Calculated properties

Compound	Space group	Functional	Result
Rb2PaU3O12	R-3m	r²SCAN	volume 19.5 Å³ per atom
CaY2Pd	P4/mmm	r²SCAN	resistivity times mean free path along worst axis 16.7 ×10⁻¹⁶ Ω m²
K$_{2}$NaNpO$_{5}$	Immm, #71	r²SCAN	energy above hull 98 meV/atom; cohesive energy 4.69 eV/atom; density 4.39 g/cm³; formation energy with spin-orbit coupling -2.364 eV/atom
beta-AuSe	C2/m	r²SCAN	mean Bader charge (Au) 0.03 e; mean Bader charge (Se) -0.03 e